First-principles data

HfSi(001) (Pnma)/PbTiO₃(100) (P4mm) | r²SCAN+rVV10 | shortest distance across: 1.78 Å | interface dipole: 0.296 eV